Formula & Space group & System & Theory & Remark & Result \\
\hline
InMe3 adsorbed on amorphous SiO2 with 4.1 F per nm² & - & molecular adsorption, coverage 0.69 nm⁻² & HSE06-D3//r²SCAN+rVV10 & not checked against measurements; one small patch, and a learned potential made the glass; the surface is metastable, as it has a lower form & energy of adsorption, negative when adsorption is favorable -0.67 eV \\
the gas-phase dissociative ionization e⁻ + SiMeBr → SiBr⁺ + CH3 + 2 e⁻ & - & - & B2GP-PLYP-D3(BJ)//ωB97X-D3(BJ) & not checked against measurements & thermochemical threshold at 0 K 10.23 eV \\
iridium & Fm-3m & under [111] uniaxial tensile stress & r2SCAN meta-GGA & - & volume change at 1% tensile strain 0.6 %; volume change at 2.5% tensile strain 1.5 %; volume change at 5% tensile strain 3.2 %; volume change at 7.5% tensile strain 4.9 % \\
gas-phase reaction InCl2(NEt2) → InCl(NEt2) + Cl & - & - & ωB97M(2)//PBE0-D3(BJ) & not checked against measurements & BDE at 298 K 370.3 kJ mol⁻¹ \\
titanium(IV) carbide & Fm-3m & migration of the boron interstitial & PBEsol + harmonic transition-state theory on rescaled r²SCAN geometries and vibrations & not checked against measurements; most of the impurity would be trapped at vacancies, so a measured diffusivity would be lower & log₁₀ D (D in m²/s) at 100 °C -27.6; log₁₀ D (D in m²/s) at 400 °C -18.1; log₁₀ D (D in m²/s) at 800 °C -13.7; diffusion Ea (local Arrhenius slope, 400 °C) 1.58 eV; log₁₀[D₀/(m² s⁻¹)] at 400 °C -6.3 \\
gas-phase reaction GeH2F2 → GeHF2 + H & - & - & a collision-limit estimate on r²SCAN-D4//PBE0-D3(BJ) & not checked against measurements & log10 of an upper bound on the high-pressure rate constant in s⁻¹ at 200 °C -19.8; log10 of an upper bound on the high-pressure rate constant in s⁻¹ at 300 °C -13.4; log10 of an upper bound on the high-pressure rate constant in s⁻¹ at 400 °C -8.8 \\
rhombohedral germanium(II) telluride & - & magnesium interstitial defect (Mg_i) & r²SCAN+rVV10 with HSE06 band edges & a lower state may be missing; spin-orbit coupling matters here, and is left out; this method missed its lab check & (2+/0) CTL above the VBM 0.66 eV; (2+/0) CTL below the CBM 0.06 eV \\
pristine W(110) & - & reaction [C2H3O2]* + Ta(NMe2)5 → NMe2* + [C2H3O2]Ta(NMe2)4* (Ta(NMe2)5 = pentakis(dimethylamido)tantalum) at a full inhibitor layer of acetic acid (bound by AcOH → C2H3O2* + ½ H2; 7.4 per nm²), less one molecule per cell,, 1.48 nm² supercell, gas pressure 10 Pa & transition-state theory on optB88-vdW//r²SCAN+rVV10 & not checked against measurements; from a constrained structure, not a true saddle; the final products' energy is unknown; with estimated vibrations & log10 of the site-normalised net rate (s⁻¹) at 150 °C, parallel reactions not considered -93.7; log10 of the site-normalised net rate (s⁻¹) at 250 °C, parallel reactions not considered -77.0; log10 of the site-normalised net rate (s⁻¹) at 350 °C, parallel reactions not considered -65.6 \\
antipolar Pbca-ZrO2 with 6.25% of the host cations replaced by germanium & - & in-plane cell vectors of the polar phase's (001) plane scaled by +3% biaxial strain, own orientation of lowest energy, one special quasi-random Zr30Ge2O64 cell & r2SCAN meta-GGA & not checked against measurements & smallest of the three pseudocubic lattice parameters 4.912 Å; second-longest pseudocubic lattice parameter 5.205 Å; longest pseudocubic lattice parameter 5.478 Å \\
clean molybdenum (110) surface & - & ordered monolayer of the thiol C6H6S (R-SH → RS* + ½ H2, R = phenyl), packing density 3.58 molecules/nm², 1 per supercell & rev-vdW-DF2 & this kind of calculation missed its lab check & height of the monolayer's topmost atom above that of the uncoated surface, excluding hydrogen atoms 5.0 Å \\
reaction N2* → 2 N* on Si-terminated C49-TiSi2(021) (axes a < c < b) & - & - & rev-vdW-DF2 & not checked against measurements & ΔE of reaction with adsorbates at infinite separation -2.30 eV \\
O-precovered Ru(0001) (0.25 ML, hcp sites, 2×2) & - & N atom (in C6H18HfN3; bonded to 2 C and Hf, and to Ru of the surface) of the adsorbed product of the step Hf(NMe2)4 → Hf(NMe2)3* + NMe2*, coverage 0.99 × 10¹⁴ cm⁻² & r²SCAN ΔSCF on r²SCAN+rVV10 geometries & not checked against measurements; the product may have lower forms & ΔBE(N 1s) vs. N bonded to 2 C and Hf in Hf(NMe2)4(g) after adding Φ of the adsorbate-free surface 0.44 eV; initial-state contribution to the N 1s core-level shift relative to N bonded to 2 C and Hf in gas-phase Hf(NMe2)4, with the work function of the adsorbate-free surface added 2.69 eV; final-state (screening) part of the N 1s shift (relative to N bonded to 2 C and Hf in gaseous Hf(NMe2)4, after adding the adsorbate-free surface's work function) -2.25 eV \\
SiClCH3(ads) → SiCH3(ads) + Cl(ads) on Si-terminated RhSi(011) (MnP type, axes b < a < c) & - & - & optB88-vdW//rev-vdW-DF2 & not checked against measurements & ΔE of reaction with adsorbates at infinite separation -0.01 eV \\
antipolar Pbca phase of ZrO2 with Sc substituted on 6.25% of the cation sites and 1.56% of the O sites vacant for charge compensation & - & in-plane cell vectors of the polar phase's (001) plane scaled by -1% biaxial strain, own orientation of lowest energy, one special quasi-random Zr30Sc2O63 cell & r²SCAN+rVV10 & not checked against measurements & calculated energy gap (counting any defect levels) 3.8 eV \\
bare m-ZrO2(-111) surface & - & ordered monolayer of the carboxylic acid C19H38O2 (R-COOH → RCOO* + H*, R = octadecyl, H* on a surface anion), packing density 4.51 molecules/nm², 2 per supercell & rev-vdW-DF2 & - & gauche defect count of the molecular tails 0 per cell; average number of bonds to the surface 1.5 per molecule; mean d(O_mol–Zr_surf) 2.22 Å \\
amorphous In-Ga-Zn oxide (In:Ga:Zn = 2:1:1) & - & In atom (bonded to 5 O at 2.10 to 2.23 Å), defect-free, quenched sample 1 & HSE06 on r²SCAN geometries & such values missed their lab check, which had only other elements; a learned potential made the glass; the sign means little, as η is near 1 & indium-115 quadrupolar coupling C_Q 45 MHz \\
β-Si3N4(0001) surface terminated with 6.0 OH nm⁻² and 6.0 NH nm⁻² & - & butanethiol adsorbed, A = 1.50 nm² per cell & optB88-vdW//r²SCAN+rVV10 & not checked against measurements; the slab has a lower form & molecular adsorption energy (negative if bound) -0.71 eV \\
scission of surface-bound CCHCHCO into surface-bound CHCHC and CO on Rh(211) & - & - & harmonic transition-state theory on r²SCAN+rVV10//rev-vdW-DF2 & the same calculation in rev-vdW-DF2 missed its lab check on barriers; the slab's lower magnetic state isn't used & log10 of the forward rate constant in s⁻¹ at 200 °C 11.5; log10 of the forward rate constant in s⁻¹ at 300 °C 11.9; log10 of the forward rate constant in s⁻¹ at 400 °C 12.2; common logarithm of the rate constant of the back reaction in s⁻¹ per site, at 300 °C and unit coverages 1.0 \\
free-standing h-BN monolayer with one B vacancy and one Ni adatom, at 6% biaxial tensile strain & - & - & rev-vdW-DF2 on r²SCAN+rVV10 geometries & the same calculation in r2SCAN+rVV10 missed its lab check; the top is a crossing of two electronic states & energy at the penetration transition state, referenced to the free atom -8.15 eV; energy relative to an adatom on the pristine sheet at the transition state for passing through -6.61 eV \\
tetragonal P42/nmc phase of ZrO2 with Al (6.25% of cation sites) and Y (6.25% of cation sites), charge-balanced by vacancies on 3.12% of the O sublattice & - & cell and ions relaxed to zero stress, single Zr28Al2Y2O62 SQS cell & r²SCAN+rVV10 & not checked against measurements & mean electronic dielectric constant 4.91 \\
corundum (aluminum(III) oxide) & - & carbon-vacancy pair (C_Al–V_Al), charge -1, spin 1/2, about C1 symmetry, nucleus: Al with 6 O at 1.80 to 2.05 Å, 1.94 Å from the atom with the most spin & PBEsol on HSE06 geometries & - & ²⁷Al quadrupolar coupling constant 5.91 MHz; Voronoi spin population of the atom -0.004 electrons \\
gas-phase ion-pair formation e⁻ + SiCl(NMe2) → SiCl⁺ + NMe2⁻ + e⁻ & - & - & CCSD(T)//ωB97X-D3(BJ) & not checked against measurements & thermochemical threshold at 0 K 10.88 eV \\
Zr vacancy on Al-terminated L12 Al3Zr(110) & - & non-reconstructed surface, lowest-γ termination & PBEsol + transition-state theory with r²SCAN vibrations & the same calculation in r2SCAN missed its lab check on pure metals' adatoms; a lower path may exist & log10 D_defect (cm²/s) at 300 °C, ∥ [001] -24.4; log10 of the surface mass-transport diffusivity δD (cm³/s) at 100 °C along [001], stoichiometric crystal -62.9; log10 of the surface mass-transport diffusivity δD (cm³/s) at 300 °C along [001], stoichiometric crystal -43.3; log10 of the surface mass-transport diffusivity δD (cm³/s) at 400 °C along [001], stoichiometric crystal -37.9 \\
Si dangling bond back-bonded to three Si atoms near the SiO2/Si(001) interface & - & 0.7 Å into the Si from interface 2, total charge +1, reaction: Si-H + H on an anion → bare Si + H2 & HSE06 hybrid DFT & one path at one site in one model; an end point may not be fully relaxed; this method missed its lab check & ETS − EFS 0.31 eV \\